Calculated properties

[MACE-MPA-0 (machine-learned potential)] cadmium magnesium zinc selenide (Cd2MgZnSe4) (P2221): minimum optical phonon frequency ω_min at the Γ point (imaginary modes negative) = 39.89 1/cm